Formula  Space group  Functional  ΔH_f [eV per atom]
zirconium monoarsenide (ZrAs)  P2_13, cubic  r2SCAN  -1.09
In2AlN3  Imm2, orthorhombic  r2SCAN+rVV10  -0.61
Hf5Sb3  P63/mcm  r2SCAN  -0.49
Ti3Co5B2  P4/mbm, tetragonal  r2SCAN  -0.48